DFT results

MgZn2O3 (space group Cc), -1.5% uniaxial strain along [001] / MACE-MPA-0 (machine-learned potential) / energy relative to the unstrained cell: 0.993 meV/atom / uniaxial stress, positive in tension: -1.716 GPa
GaAlSbAs (space group R3m) / MACE-MPA-0 (machine-learned potential) / elastic constant C44: 24.04 GPa / Poisson's ratio (Hill average): 0.288 / Vickers hardness (empirical estimate): 4.223 GPa / longitudinal speed of sound in a polycrystal: 4.507 km/s / transverse speed of sound in a polycrystal: 2.461 km/s / elastic Debye temperature: 274.5 K